DFT results

Within DFT-LDA, MoSSe bilayer (SeMoS/SMoSe from the bottom) at the half-way registry between AbA BcB and AbA CaC (-4% in-plane biaxial strain, sites labeled bottom to top, uppercase for anions and lowercase for cations) (remark: not checked against measurements) is found to have a relative energy with respect to AbA BcB stacking of 17.93 meV per unit cell and an interlayer distance between facing atomic planes of 3.070 Å.